According to r2SCAN+rVV10, a shorted capacitor of wurtzite Al0.67Sc0.33N (0001) between Si-ended CoSi2(111) electrodes (8 cation planes thick, ordered alloy with zigzag chains of the rarer cation, fluorite-type CoSi2 strained to fit the film, abrupt single-domain model, polarized from bottom to top, with one N moved from the film's outermost layer into the electrode at the bottom interface, one per 83 Å², neutral cell) (remark: not checked against measurements; an electrode reconstructed) has a distance from the moved N to the nearest Co (after relaxation) of 2.06 Å.